Calculated properties

Task: estimate the MS1 result for a (0 1 0)-oriented surface of monoclinic Ga2 S1 Se1 Te1 [No. 8] (t_film = 9.7 Å).
Answer: ionization energy 5.69 eV

Q: What does GGA-PBEsol give for the neutral point defect V(Li) (site 2 of 2) in triclinic Fe1 Li1 O3 [No. 1] (30-atom cell, μi = μi(pure element)) (remark: not the ground state)?
A: The formation energy is 4.08 eV.

Task: estimate the GGA-PBEsol result for the neutral point defect V(S) in a sheet of Pt1 S2 (S-rich environment, 36 atoms per supercell).
Answer: formation energy 1.99 eV

Task: estimate the r²SCAN result for a (10-10)-oriented surface of hexagonal As2 La2 Pt1 [No. 194] (t_film = 3.8 Å).
Answer: computed smallest direct gap 0.444 eV